| Crystal | Case | Theory | Remark | Result |
|---|---|---|---|---|
| pristine α-Al₂O₃(0001) | reaction Al* + 3 HCl(g) + PMe3(g) → Al vacancy holding 3 H + AlCl3(PMe3)(g) at a top Al atom (originally bonded to 3 O), 1.37 nm² surface cell | HSE06-D3(BJ)//r2SCAN+rVV10 | not checked against measurements | overall reaction energy per atom removed -2.94 eV |
| gaseous GeMe3(SMe) | name: (methanethiolato)trimethylgermane | B2GP-PLYP-D3(BJ)//ωB97X-D3(BJ) | not checked against measurements | vertical ionization energy 8.41 eV; adiabatic ionization energy 8.13 eV |